r²SCAN predicts that a dilute Co impurity in hexagonal V2N has a heat of solution of cobalt on the vanadium sublattice of 1.59 eV, an enthalpy of solution of Co substituting for V at the solubility limit of 1.59 eV and a relaxation volume of Co on the V site of -1.0 Å3.